Calculated properties

the study of adsorption in HSE06 (starting from r²SCAN's structures) run on (0001) ilmenite sodium metaniobate surface finished: HSE06 adsorption energy of OH = 2.45 eV
the study of adsorption in HSE06 (starting from r²SCAN's structures) run on bunsenite (nickelous oxide), (100) surface, slab: large finished: HSE06 adsorption energy of OH = 1.94 eV